Calculated properties

| formula | space group | theory | remark | B/G | longitudinal elastic wave velocity (vl) [km s⁻¹] | shear-wave speed cs [km s⁻¹] | Debye sound velocity vD [km s⁻¹] | Debye temperature [K] | κL,min [W/m·K] |
|---|---|---|---|---|---|---|---|---|---|
| Sc2MnAl3 | R-3m, no. 166 | r2SCAN meta-GGA | metallic, and in good metals electrons carry most of the heat | 1.19 | 7.36 | 4.63 | 5.10 | 582 | 1.4 |